optB86b-vdW gives Zr3Pd2Zn intermetallic (P4mm) (remark: doubtful: it includes the strain energy of another functional's geometry) an energy of formation of -0.51 eV/atom.
HSE06 predicts that CoPdAs (F-43m) (on the lattice of RuPdAs) has a net moment of 0.57 μB/atom.
LDA predicts that Sr2Ir2GaSi (P4mm) has a volume of 21.8 Å³/atom.
r2SCAN predicts that calcium trisulfide (Aea2) has a lowest optical phonon at the zone centre (negative if imaginary) of -51.07 cm⁻¹.